{"compound": "bare ruthenium(0001) versus amorphous SiO₂, OH coverage 4.1 nm⁻²", "system": "initial uptake of dicarbonyl(cyclopentadienyl)(ethyl)ruthenium after the inhibitor (dimethylamino)trimethylsilane (100 Pa; a full layer wherever it stays), at 10 Pa precursor", "method": "transition-state theory on optB88-vdW//r2SCAN+rVV10 (no better than guessing on published processes)", "remark": "r2SCAN+rVV10 missed its lab check on sticking probabilities; first steps on ideal surfaces, not a film's selectivity; one patch of a glass that a learned potential made; the slab has a lower form; this approach missed its lab check on selectivity; uptake on Ru(0001) is rough; uptake on SiO2 may be too high", "log10 of the Ru(0001)/SiO₂ uptake rate ratio at 150 °C": 30.2, "log10 of the Ru(0001)/SiO₂ uptake rate ratio at 250 °C": 24.4}